* hydroxylated α-cristobalite SiO2(101) (single silanols, 4.9 OH/nm²), band of the antisymmetric deformation of CH3 bonded to Si (6 modes per cell) at the reacting site before the step O-SiMe3* + SiH2Cl2 → O-SiH2Cl* + SiMe3Cl (earlier: SiMe3(NMe2) binds at O-H and loses NMe2 as HNMe2), 1.6 nm² surface cell: PBEsol (remark: not checked against measurements) infrared intensity (per cell, field normal to the surface) 10 km/mol